1. wurtzite AlN alloyed with In at 8.33% of cation sites, with In filling contiguous (0001) planes in turn, mechanically free, Al44In4N48 cell, homogeneous polarity inversion along the layered hexagonal pathway: HSE06 on r2SCAN+rVV10 geometries (remark: not checked against measurements) switching barrier 271.8 meV per formula unit
2. SiOCH model surface of methylated a-SiO2 (2.8 Si-CH3/nm², 1.4 OH/nm²), reaction C-H* + RuO4 → C-(RuO4·H)* at a full inhibitor layer of HCOOH (bound by HCOOH + OH* → CHO2* + H2O; 1.4 per nm²), less one molecule per cell,, 1.45 nm² surface unit cell: HSE06-D3(BJ)//r2SCAN+rVV10 (remark: not checked against measurements; one patch of a glass that a learned potential made; the slab may have a lower form) transition-state energy (relative to the separated reactants) 0.63 eV, activation barrier (from the adsorbed state) 1.27 eV, shift of the transition-state energy by the inhibitor (inhibited less uninhibited surface, each at its best site) 0.03 eV, reaction energy (from the separated reactants to the adsorbed products) -1.73 eV
3. baddeleyite-type hafnium oxide, sulfur–carbon complex (S_O–C_O), charge -2, at a 4-fold site of O and a 3-fold site of O, C1 symmetry, atom: the defect's C, with 4 Hf and 1 O as neighbours: DFT (r2SCAN) on-site force constant (stiffest axis, with all other atoms held) 29.9 eV/Å², on-site force constant (middle axis, with all other atoms held) 20.2 eV/Å², on-site force constant (softest axis, with all other atoms held) 17.8 eV/Å²
4. CoSi [P213], Zr on Si's site: RPBE + defect scattering theory (remark: not checked against measurements; only the initial slope, as a whole at.% may add far less) residual resistivity in the dilute limit 166 μΩ cm per at.%
5. IGZO (InGaZnO4) [P2/m], chromium incorporated on the gallium sublattice (Cr_Ga), Ga and Zn ordered in rows, charge +2, spin 1/2, about Cs symmetry, nucleus: Zn with 4 O at 1.95 to 2.02 Å, 3.31 Å from the atom with the most spin, mean of 2 alike: PBEsol on HSE06 geometries (remark: the isotropic part lacks core polarization) isotropic ⁶⁷Zn hyperfine coupling a 5.32 MHz, axial ⁶⁷Zn hyperfine coupling b (A∥ = a + 2b) 0.26 MHz
6. bare amorphous Al2O3, reaction O-[C4H12NSi]* + MoO2Cl2 → O-MoOCl2(O[C4H12NSi])* at a full inhibitor layer of (dimethylamino)trimethylsilane (bound by SiMe3(NMe2) → SiC4H12N* + CH3*; 0.9 per nm²), 1.11 nm² cell, gas at 10 Pa: transition-state theory on r2SCAN+rVV10 (remark: not checked against measurements; an unconfirmed saddle; one patch of a glass that a learned potential made; with estimated vibrations) log10 of the prefactor of the reaction from the adsorbed state in s⁻¹ (400 °C) 13.2, log10 of the rate constant of the reaction from the adsorbed state in s⁻¹ (400 °C) -7.6
7. fcc Au symmetric tilt Σ5 (310)/[001] GB with Bi solute, 0.54 nm² per solute atom: DFT-PBEsol (remark: the same calculation in r2SCAN missed its lab check) segregation energy from a substitutional site in bulk Au (negative if bound) (most stable site) -1.03 eV
8. H-substituted O site in an a-SiO2 stack with Ru(0001) electrodes on both sides and 1.1 more O per square nanometre, in amorphous SiO2, 10.3 Å from the outermost electrode layer at interface 1, site with 2 Si nearest neighbours, areal density 10.5×10¹³ cm⁻²: hybrid DFT (HSE06) (remark: one site in one model; a lone defect's would differ; run without spin; not checked against measurements) formation energy at the electrode's Fermi level (against H2 molecules and O2 molecules) 6.60 eV
9. ZrZn22 [Fd-3m]: RPBE//rev-vdW-DF2 (remark: not checked against measurements) formation energy -0.06 eV per atom
10. alpha-quartz germanium dioxide [P3_121], gallium incorporated on the germanium sublattice (Ga_Ge), under the most favourable growth conditions for the dopant, Δμ_Ga = -3.61 eV and Δμ_Ge = -3.08 eV relative to the elemental phases: r2SCAN with HSE06 band edges (remark: not converged with the cell's size; not checked against measurements) formation energy with Fermi level at valence band top (charge +3) -1.26 eV
11. SiO2-covered Si3N4 (model 2), N atom (bonded to 3 Si at 1.73 to 1.77 Å; 3.2 Å from the defect's centre; 5.2 Å into the amorphous Si3N4 from the interface) at a Si dangling bond (backed by three N) (charge -1; 5.4 Å into the amorphous Si3N4 from the interface) in a stack: HSE06 ΔSCF (remark: atoms' shifts narrowly missed their lab check; one small model of the interface; the defect has rebonded away from its first site) core-level N 1s binding-energy shift (relative to the same atom without the defect) -0.22 eV
12. RuI3_ads → RuI2_ads + I_ads step on the Ru/Si-terminated surface of CsCl-type RuSi(110): r2SCAN+rVV10//rev-vdW-DF2 (remark: the same calculation in rev-vdW-DF2 missed its lab check) activation barrier from the adsorbed reactant 0.17 eV
13. NH2- and NH-terminated a-Si3N4 (rearranged structure), one impact of a neutral 25 eV Ar atom, incident along the normal, on a line that passes 1.32 Å from N 3.1 Å below the top and 1.86 Å from N 2.8 Å below the top, slab at 0 K, at the moment of the greatest force on the projectile: r2SCAN molecular dynamics (remark: one trajectory, not a mean; a learned potential made the glass) force on the projectile 32.8 eV/Å, distance from the projectile to the nearest Si atom 1.62 Å, depth of the projectile (below the host's highest atom, negative above it) 2.41 Å, kinetic energy of the projectile 5.04 eV
14. the gas-phase dissociative ionization e⁻ + TaFCl → TaF + Cl⁺ + 2 e⁻: r2SCAN-D4//ωB97X-D3(BJ) (remark: not checked against measurements; a ground state's spin is unsure) thermochemical threshold energy at 0 K 18.43 eV
15. near-interface Si dangling bond backed by three N, Si3N4 on the polar faces of Al0.25Ga0.75N, 1.0 Å into the amorphous Si3N4 from interface 2, the N face, (000-1), of Al0.25Ga0.75N against Si3N4, total charge 0, reaction: among the atoms of Si• + HCl, a step that breaks N-Si and Si-H and forms N-H and Si-Cl: r2SCAN+rVV10 (remark: one path at one site in one model; a more direct path may be much lower; not checked against measurements) forward barrier 1.17 eV
16. monoclinic gallium oxide, silicon incorporated on the gallium sublattice (Si_Ga), tetrahedral Ga position, defect charge +1, defect conc. 1E20/cm³, carrier–phonon scattering omitted, directional avg.: PBEsol (partly with r2SCAN force constants) + T-matrix and Boltzmann transport (remark: the same calculation in r2SCAN missed its lab check on dopants that give free carriers; the defect's scattering is probably a little low) lattice thermal conductivity at 300 K (free paths limited by boundaries to 20 nm) 5.26 W/(m K), lattice thermal conductivity at 300 K (free paths limited by boundaries to 100 nm) 8.38 W/(m K), lattice thermal conductivity at 300 K (free paths limited by boundaries to 1000 nm) 12.6 W/(m K)
17. amorphous In-Ga-Zn-O (In:Ga:Zn = 2:2:1), O atom (bonded to 1 In and 2 Ga; 3.76 Å from the defect) at interstitial H (charge -1; as a hydroxyl; nearest metals Zn at 2.5 Å, In at 2.7 Å, Zn at 2.7 Å, In at 3.0 Å and Ga at 3.1 Å): HSE06 on r2SCAN geometries (remark: such values missed their lab check; a learned potential made the glass; metals trap two of the electrons, and in HSE06 such forms are almost never as stable as charge +1) quadrupole coupling C_Q of ¹⁷O 5.27 MHz
18. HfO2 (monoclinic, P21/c) with an overall Sr cation-site occupancy of 6.25%, a compensating O-site vacancy fraction of 3.12% and dopants filling in sequence consecutive cation planes parallel to the polar phase's ac plane, Hf30Sr2O62 supercell, cell shape and volume relaxed to zero stress: HSE06 on r2SCAN+rVV10 geometries (remark: not checked against measurements) energy relative to the polar Pca21 phase -45.1 meV per formula unit
19. Si–O bond cleavage in Si(OH)F2-OSiH3 (a cluster model of SiO2) by HF2⁻ in aqueous solution, 1 further explicit water, etchant at 1 mol/L, associative path: DLPNO-CCSD(T)/CBS//B3LYP-D4 plus ωB97M-V/SMD solvation (remark: this method missed its lab check; with so few waters the separated reactants lie too high, so the etchant seems too reactive) Gibbs energy barrier at 25 °C (largest rise from the reactants or any minimum reached first) 41.6 kJ/mol, log10 of the Eyring rate per bond in s⁻¹ (25 °C, 1 mol/L of etchant) 5.5
20. interstitial hydrogen near the interface of a HfO2/SiO2 stack on Si0.75Ge0.25(001) strained to the Si lattice, in Si0.75Ge0.25, 0.5 Å from the lower Si0.75Ge0.25(001)/SiO2 interface (no. 4), bonded to 1 Si for q = +1 and 1 Si for q = -1: hybrid DFT (HSE06) (remark: one site in one model; shallow levels aren't counted) stable charge with the Fermi level at the VBM of Si0.75Ge0.25 1 e, stable charge with the Fermi level at the CBM of Si0.75Ge0.25 -1 e
21. aqueous-phase conversion of [La(H2O)9]³⁺ to [La(C3H2O4)(H2O)8]⁺ by uptake of C3H2O4²⁻ and loss of H2O, ligand, in any protonation state: malonate: PBE0-D3(BJ)/SMD//B3LYP-D4 with no outer waters (remark: the same calculation in ωB97M-V/SMD missed its lab check; the method's mean absolute error on like measurements is 8.8 log units) log10 of the binding constant at 25 °C 9.3
22. reaction Si3H8* → SiH3SiH2* + SiH3* on Si-terminated C54-TiSi2(111) precovered with 10.3 Cl per nm², 1.36 nm² surface supercell: r2SCAN+rVV10//rev-vdW-DF2 (remark: the same calculation in rev-vdW-DF2 missed its lab check on clean surfaces' barriers; the surface itself rearranges; the layer rearranges into a higher form than its reference, and a lower one may exist; the layer rearranges into a lower form than its reference; the layer has a lower arrangement that the search missed; the saddle has no imaginary mode on a rigid slab; counts from the reactant's rearranged layer; the top may be too high, as its layer is in a higher form than the reactant's; may include a further rebuilding of the surface) reverse activation barrier from the separately adsorbed products 2.42 eV
23. gas-phase dissociative electron attachment e⁻ + Si(tBu)F3 → SiF3⁻ + tBu: PBE0-D3(BJ)//ωB97X-D3(BJ) (remark: not checked against measurements) thermochemical threshold energy at 0 K 1.40 eV
24. amorphous In-Ga-Zn-O (In:Ga:Zn = 1:1:4), In atom (neighbours O at 2.10, 2.11, 2.16, 2.24 and 2.25 Å; nearest metal Zn at 3.12 Å; 4.42 Å from the defect) at an O vacancy (charge +1; the missing O was bonded to 2 Ga and 2 Zn; nearest metals Ga at 1.8 Å, Ga at 1.9 Å, Zn at 2.5 Å, Zn at 2.7 Å and Zn at 3.3 Å): DFT (r2SCAN) (remark: a learned potential made the glass; it may ionize in a larger cell; this form is never the stable one in HSE06) net s spin on the atom (in its PAW sphere) 0.011 electrons, net p spin on the atom (in its PAW sphere) 0.005 electrons, net d spin on the atom (in its PAW sphere) 0.001 electrons